* cyclo[C(C(C)(CH3))CHCC(CH2)CHCH]* + O* → cyclo[C(C(C)(CH3))CCC(CH2)CHCH]* + OH* on Ru(0001): RPBE//rev-vdW-DF2 (remark: the barrier may be too low, as DFT didn't follow the whole path) activation energy relative to the separately adsorbed reactants 1.81 eV
* elementary step MoOF4* + B* ⟶ MoOF3* + BF* on B-precovered Mo(110) at 23.2 B per nm², surface cell area 1.12 nm²: r2SCAN+rVV10//rev-vdW-DF2 (remark: the same calculation in rev-vdW-DF2 missed its lab check on clean surfaces' barriers; the barrier may be too high, as the path starts above the reactants' lowest state; the barrier may be too low, as DFT didn't follow the whole path; DFT didn't follow the whole path) activation energy relative to the separately adsorbed reactants 0.80 eV
* Co(C2H5)Cl* + H* → CoCl* + C2H6* on Co(0001): optB88-vdW//rev-vdW-DF2 (remark: the same calculation in rev-vdW-DF2 missed its lab check; the saddle is only one stage's, and another may be higher; DFT didn't follow the whole path) activation energy relative to the separately adsorbed reactants 0.67 eV
* c-[C(CHCH)CHCHCHCH]* + O* → c-[C(CHCH)CCHCHCH]* + OH* on Ir(211): r2SCAN+rVV10//rev-vdW-DF2 (remark: the same calculation in rev-vdW-DF2 missed its lab check) activation energy relative to the separately adsorbed reactants 2.02 eV